Formula	Space group	System	Theory	Remark	Result
CH3-functionalized a-SiO2 with 4.1 Si-CH3 sites per nm²	-	surface O atom (bonded to 2 Si; 2.8 Å below the adsorbate-free surface's top heavy atom) beside reacted hexafluorobutadiene (split into C5H3F5 (with CH3 from the slab, with no bond to the surface) and F (on Si)), coverage = 0.69/nm2	r2SCAN+rVV10	one small patch, and a learned potential made the glass; other products may be lower	shortest O–Si bond length 1.61 angstrom; maximum O–Si bond length 1.62 angstrom
baddeleyite (ZrO2)	-	Os_Zr, lowest-energy configuration for each charge state	DD-r2SCAN	not checked against measurements	relaxation volume of the defect with charge -1, electron chemical potential at the VBM 1.5 Å^3; relaxation volume of the defect with charge -1, electron chemical potential at the CBM 1.2 Å^3
cluster of 3 Ir atoms on Cu(111)	-	energetically preferred flat adsorption geometry	r2SCAN+rVV10	-	shortest Ir-Ir bond length in the cluster 2.37 angstrom; nearest-neighbor distance to a surface Cu atom 2.41 angstrom; net atomic charge summed over the cluster, Bader method -0.93 e; total Hirshfeld spin moment of the cluster 2.0 μB; E_adh (vs. isolated cluster at its as-adsorbed geometry, positive if bound) 8.91 eV
alpha-Ga2O3	R-3c	interstitial N, with the pure elements as reservoirs	rev-vdW-DF2 with HSE06 band edges	a lower state may be missing; an unsure finite-size correction; not checked against measurements	formation energy for EF in the middle of the band gap 5.64 eV; preferred defect charge q with the electron chemical potential at mid-gap 3 e
W	Im-3m	randomly distributed C interstitials, defect-to-lattice-site ratio 12.0:100, frozen ions, orientationally averaged	r2SCAN + Kubo-Greenwood on PBEsol geometries	not checked against measurements; spin-orbit coupling, which is left out, would probably raise it	residual resistivity ρ0 64.4 μΩ·cm; residual resistivity per unit defect concentration 5.4 μΩ cm per % of sites
Me-amd adsorbed on Ru(10-11)	-	Me-amd: N,N'-dimethylacetamidinate	RPBE//rev-vdW-DF2	the same calculation in rev-vdW-DF2 missed its lab check	formation energy referenced to gas-phase CH4, NH3 and H2 4.55 eV
bare Ge(100) slab with p(2×2) dimer buckling	-	C atom (in C2H5Zn; bonded to 2 H, C and Zn) of reacted ZnEt2 (split into C2H5Zn (on Ge) and C2H5 (on Ge)), coverage = 0.78/nm2	r2SCAN+rVV10	other products may be lower	shortest C–H bond length 1.09 angstrom; maximum C–H bond length 1.10 angstrom; d(C–C) 1.53 angstrom; C–Zn bond length 1.94 angstrom; z coordinate relative to the highest non-hydrogen atom of the slab without adsorbate 2.9 angstrom
beta-Si3N4	-	P_Si, charge +1, Cs symmetry, atom: the defect's P, with 4 N as neighbours	RPBE at r2SCAN's lattice	-	ωE (stiffest axis, all other atoms clamped) 633 1/cm
YAG (Y3Al5O12)	Ia-3d	B on Al's site, on the 24d site with 4 O neighbours at a mean 1.77 Å	HSE06	a charge may not be stable; the carriers may be the host's own; the host's gap may be too narrow	(+2/+1) double donor level above the valence band 0.81 eV; (+2/+1) double donor level below the conduction band 5.49 eV
a-In–Ga–Zn–O with cation ratio In:Ga:Zn = 1:3:6	-	Zn atom (neighbours O at 1.95, 1.99, 2.09, 2.13 and 2.43 Å; nearest metal Zn at 2.95 Å; 2.4 Å from the defect) at interstitial H (charge 0; as H on metal; nearest metals Zn at 1.8 Å, Zn at 2.4 Å, Ga at 2.7 Å, Ga at 2.8 Å and In at 3.3 Å)	LAK on r2SCAN geometries	a learned potential made the glass; the structure isn't a minimum in HSE06; the isotropic part lacks core polarization; this form is never the stable one in HSE06	isotropic value of the ⁶⁷Zn hyperfine A tensor -13.0 MHz; ⁶⁷Zn HFC tensor principal value of least magnitude -11.8 MHz; ⁶⁷Zn hyperfine principal value (intermediate in magnitude) -13.1 MHz; largest-magnitude ⁶⁷Zn A-tensor principal component -14.0 MHz
gas-phase dissociation HfCl3(NEt2)⁻ → HfCl3⁻ + NEt2	-	-	ωB97M-V//ωB97X-D3(BJ)	not checked against measurements	dissociation energy at 0 K 3.52 eV
OH-terminated amorphous HfO2 (6.7 OH nm⁻²)	-	(cyclopentadienyl)tris(dimethylamido)hafnium adsorbed on a full inhibitor layer of butyltrihydroxysilane (bound by Si(nBu)(OH)3 + OH* → SiC4H11O3* + H2O; 4.2 per nm²), slab cell with a surface area of 1.19 nm²	ωB97M-V//r2SCAN+rVV10	not checked against measurements; one patch of a glass that a learned potential made; the reference layer relaxed to a lower form	molecular adsorption energy, E(surface + molecule) − E(surface) − E(molecule) -0.97 eV
Mg_Sn in free-standing monolayer 1T-SnSe2	-	-	r2SCAN+rVV10	a further charge may be stable	favored charge state with the Fermi energy at the gap centre 0.00 e
one Y atom on free-standing pristine monolayer 1T-HfSe2	-	-	r2SCAN+rVV10	this method missed its lab check; may not be converged	binding energy at the most stable site, relative to the free atom (positive = bound) 4.18 eV; transition-state energy relative to the isolated atom, for passage through the sheet -1.31 eV; lowest-energy-site energy with respect to bulk yttrium 0.15 eV; relative energy of the pass-through transition state (zero: Y atom in its bulk) 3.02 eV
one Se atom on defective freestanding ML 1H-WS2 (single S vacancy in the top plane)	-	at the saddle point for passage through the sheet	r2SCAN+rVV10	bonds of the sheet break open; the guest pulls one of the sheet's atoms from its place	height above the sheet's mid-plane -0.02 Å; net atomic charge of Se from Bader analysis -0.55 e; magnetic moment in the PAW sphere of Se 0.00 μB; distance from the guest Se to the nearest W atom in the sheet 2.30 angstrom; maximum atomic displacement Δr_max within the membrane 1.26 angstrom; substrate deformation energy 8.65 eV
wurtzite AlN with 83.3% Ga on the cation sublattice	-	fully relaxed, single Ga40Al8N48 SQS	HSE06	-	vL along c at constant D 8.51 km s⁻¹
Ge-doped m-Hf0.5Zr0.5O2 (P21/c), 6.25 cat% Ge	-	fully relaxed, single Hf15Zr15Ge2O64 SQS	r2SCAN+rVV10	-	effective number of nearest neighbors of O 3.3; average bond length of O 2.111 angstrom
Si	-	H_i–Au_Si pair, charge +1, spin 1/2, about C1 symmetry, nucleus: Si with 4 Si at 2.35 to 2.36 Å, 3.8 Å from the atom with the most spin	HSE06	the isotropic part lacks core polarization	Fermi-contact hyperfine coupling a for silicon-29 -17.3 MHz; axial component b of the ²⁹Si hyperfine tensor (A∥ = a + 2b) -4.68 MHz
gas-phase reaction SnF4 + NH3 → SnF3(NH2) + HF	-	-	transition-state theory on CCSD(T)//PBE0-D3(BJ)	not checked against measurements; the saddle lies below the separated products; the reactants first form a complex; the barrier from the reactants' complex may be much higher	log10 k_eff (s⁻¹) per molecule at 100 Pa co-reactant pressure and 200 °C 3.1; log10 k_eff (s⁻¹) per molecule at 100 Pa co-reactant pressure and 300 °C 3.1; log10 k_eff (s⁻¹) per molecule at 100 Pa co-reactant pressure and 400 °C 3.1
gaseous GaMe2(NCO)⁺	-	doublet, cation of: (isocyanato)dimethylgallium	ωB97X-D3(BJ)	-	Hirshfeld charge q(Ga) 0.76 e; least positive Hirshfeld charge on one methyl ligand 0.09 e; maximum Hirshfeld charge on a single methyl ligand 0.28 e; Hirshfeld charge on the isocyanato ligand -0.12 e; Hirshfeld ρs(Ga) 0.12; lowest integrated Hirshfeld spin density on a single CH3 ligand 0.12
unsupported 6-cation-layer (001) slab cleaved from ferroelectric o-Hf0.5Zr0.5O2 (Pca21)	-	polar c axis, layer-by-layer Hf/Zr ordering, OH⁻ and H⁺ adsorbed on the positive and negative faces respectively, each at 1 per 26 Å²	r2SCAN+rVV10	not checked against measurements; sensitive to the arrangement of H; the k-mesh can miss a band edge	surface ionization energy at the positive end of the polarization 6.47 eV; ionization potential (IP) of the negative polar face 6.33 eV; EA (positive polar face) 2.68 eV; χ (P⁻ surface) 2.54 eV; theoretical energy band gap (counting any surface states) 3.8 eV
gaseous AsH2Ph	-	name: phenylarsine	B2GP-PLYP-D3(BJ)//ωB97X-D3(BJ)	not checked against measurements	VIE 9.23 eV; AIE 8.41 eV
monoclinic (P21/c) ZrO2 with Mg on 3.12% of the cation sites and Ta on 6.25% of the cation sites	-	stress-free, one quasi-random Zr29Ta2MgO64 cell	r2SCAN	not checked against measurements	shortest edge length of the pseudo-cubic unit cell 5.137 angstrom; length of the middle pseudocubic axis 5.207 angstrom; largest pseudocubic lattice parameter 5.321 angstrom
sinoite (Si2N2O)	-	V_O–N_O pair, charge state +1, Cs symmetry	HSE06 at r2SCAN's lattice	the structure may be metastable in r2SCAN	average N–Si bond length over 2 bonds to the defect N 1.605 angstrom